According to r2SCAN, a neutral vacant C site (Vac(C)) in hafnium gallium carbide Hf₂GaC [R-3m] (28-atom supercell, referenced to the pure elements) has a ΔEf of 3.5 eV. At the r2SCAN level, a neutral Ru vacancy (11-fold site) in CaRu6P4 [P-6m2] (33-atom cell, from the pure elements) shows a ΔEf of 1.7 eV. According to r2SCAN, neutral Cu in an interstitial position (Cuᵢ) in indium gallium arsenide InGa₆As₇ [R3] (28-atom supercell, referenced to the pure elements) (remark: doubtful) has a ΔEf of 2.2 eV. According to r²SCAN+SOC, neutral antisite Pb on the Hg sublattice (Pb(Hg)) in lead tin mercury telluride PbSn₂HgTe₄ [P2/m] (32-atom supercell, referenced to the pure elements) (remark: doubtful: it includes the strain energy of another functional's geometry) has a ΔEf of -0.7 eV. According to PET-MAD-S 1.6 (machine-learned potential), a neutral vacant Al site (Vac(Al)) in tantalum iridium aluminum antimonide Ta₂Ir₂AlSb [Fdd2] (24-atom supercell, referenced to the pure elements) has a ΔEf of 4.0 eV. At the LDA level, a neutral vacant O site (Vac(O)) (site 4 of 4) in magnesium cadmium zinc oxide MgCd₃Zn₂O₆ [R3] (24-atom supercell, referenced to the pure elements) (remark: doubtful: it includes the strain energy of another functional's geometry) shows a ΔEf of 3.1 eV. According to r2SCAN, neutral antisite vanadium on the Ga sublattice in intermetallic VRu₂Ga [Fm-3m] (32-atom supercell, referenced to the pure elements) has a ΔEf of 0.8 eV. At the r2SCAN level, a neutral vacant Hf site (Vac(Hf)) (6-fold site) in Hf₃AlC₂ MAX phase [P6₃/mmc] (36-atom supercell, referenced to the pure elements) shows a ΔEf of 7.7 eV. At the PET-MAD-S 1.6 (machine-learned potential) level, a neutral Al self-interstitial (Alᵢ) in intermetallic Sr₄Mg₃Al [P4/mmm] (32-atom supercell, referenced to the pure elements) shows a ΔEf of 1.0 eV. At the HSE06 level, a neutral vacant Pt site (Vac(Pt)) (next to 3 Al and 6 U) in intermetallic UPtAl [P-62m] (27-atom supercell, referenced to the pure elements) (remark: doubtful: it includes the strain energy of another functional's geometry) shows a ΔEf of 7.7 eV. At the PET-MAD-S 1.6 (machine-learned potential) level, a neutral vacant Nb site (Vac(Nb)) in potassium niobium ruthenium oxide K₂NbRuO₆ [Fm-3m] (40-atom supercell, referenced to the pure elements) shows a ΔEf of 10.5 eV. According to LDA, neutral antisite Cd on the Hg sublattice (Cd(Hg)) in ordered Cd₀.₅Hg₀.₅S [I-42d] (32-atom supercell, referenced to the pure elements) (remark: doubtful: it includes the strain energy of another functional's geometry) has a ΔEf of -0.8 eV. At the r2SCAN level, a neutral vacant As site (Vac(As)) in NaZr₂AsTe₂ [R-3m] (24-atom supercell, referenced to the pure elements) shows a ΔEf of 4.3 eV. According to r²SCAN+rVV10, neutral H in an interstitial position (Hᵢ) in SrFeO₂Cl [C2/m] (30-atom supercell, referenced to the pure elements) (remark: not the ground state; doubtful: it includes the strain energy of another functional's geometry) has a ΔEf of 0.1 eV. According to LDA, neutral antisite Ni on the Mo sublattice (Ni(Mo)) (next to 6 Mo, 4 Ni and 2 W) in ordered W₁.₅Mo₁.₅Ni [P4mm] (32-atom supercell, referenced to the pure elements) (remark: doubtful: it includes the strain energy of another functional's geometry) has a ΔEf of 0.1 eV. According to PET-OMat-S (machine-learned potential), neutral antisite Al on the Ni sublattice (Al(Ni)) (next to 3 Al, 3 Ni and 6 Pt) in intermetallic Pt₄Ni₃Al₂ [C2/m] (36-atom supercell, referenced to the pure elements) has a ΔEf of -1.5 eV. According to SevenNet-l3i5 (machine-learned potential), a neutral Sc vacancy in MgSc3O [Pm-3m] (40-atom cell, from the pure elements) has a ΔEf of 1.8 eV. According to PET-MAD-S 1.6 (machine-learned potential), a neutral Cu vacancy in IrCu2Al9 [P4/mmm] (48-atom cell, from the pure elements) has a ΔEf of 1.0 eV. At the r2SCAN level, neutral antisite Zn on the Hg sublattice (Zn(Hg)) (site 3 of 5) in Hg₅ZnSeTe₅ [P1] (36-atom supercell, referenced to the pure elements) shows a ΔEf of -0.7 eV. According to OFR2, neutral antisite C on the N sublattice (C(N)) in TiNb₃C₂N₂ [I4/mmm] (32-atom supercell, referenced to the pure elements) (remark: doubtful: it includes the strain energy of another functional's geometry) has a ΔEf of 1.1 eV. At the HSE06 level, a neutral vacant N site (Vac(N)) (next to 1 In and 5 Sc) in yttrium scandium indium nitride YSc₄InN₆ [Pm] (24-atom supercell, referenced to the pure elements) (remark: doubtful: it includes the strain energy of another functional's geometry) shows a ΔEf of 3.3 eV. At the MACE-MPA-0 (machine-learned potential) level, a neutral vacant Te site (Vac(Te)) in Mo₂SSe₂Te [R3m] (24-atom supercell, referenced to the pure elements) (remark: doubtful: it includes the strain energy of another functional's geometry) shows a ΔEf of 1.3 eV. According to PBEsol, a neutral Al self-interstitial (Alᵢ) in gallium aluminum antimonide Ga₅AlSb₆ [Pm] (24-atom supercell, referenced to the pure elements) (remark: doubtful) has a ΔEf of 1.4 eV. At the r2SCAN level, a neutral O interstitial in TiNbPdZn [P4mm] (32-atom cell, from the pure elements) shows a ΔEf of -4.7 eV.